Calculated properties

PBEsol on r²SCAN geometries predicts that vanadium interstitial migration in ZrSi2 [#63] (with b the longest axis and c the shortest) (remark: not checked against measurements) has a migration energy in the (010) plane of 2.96 eV, an Em (3D), upper bound of 5.68 eV and a highest saddle-point energy along the V diffusion path relative to bulk V of 3.95 eV. r²SCAN ΔSCF on r²SCAN+rVV10 geometries predicts that a surface Si atom (bonded to 3 N, and to C of the adsorbate; 0.1 Å below the adsorbate-free surface's top heavy atom) beside the adsorbed product of the step AlMe2(OiPr) → AlMe(OiPr)* + Me* on pristine (0001) facet of β-phase Si3N4 (adsorbed at an areal density of 0.67/nm²) (remark: its lab check passed, but had no case like this; the surface is metastable, as it has a lower form; the product may have lower forms) has a BE(Si 2p3/2) relative to E_vac of the surface prior to adsorption (single-line experimental calibration) of 106.61 eV, a Si 2p3/2 relative binding energy (substrate line set to zero) of -0.20 eV, a Si 2p3/2 initial-state shift vs. the substrate line of -0.28 eV and a final-state contribution to the Si 2p3/2 core-level shift relative to the substrate peak of 0.08 eV.